First-principles data

| Formula | Space group | System | Functional | Vibrational energy ħω of He in the fixed host (lowest of three modes) [meV] | Vibrational energy ħω of He in the fixed host (middle of three modes) [meV] | Vibrational energy ħω of He in the fixed host (highest of three modes) [meV] |
|---|---|---|---|---|---|---|
| TiSi₂ | Cmcm, No. 63 | one He atom captured by the Ti monovacancy, nearest neighbors of He: 10 Si | r2SCAN | 64 | 65 | 67 |